Simulation summary

Ca2AsPS6 [R3] by r2SCAN+D3(BJ) => volume 24.1 Å³/atom
In2Al3Sb5 [R3m] by HISS => volume 31.1 Å³/atom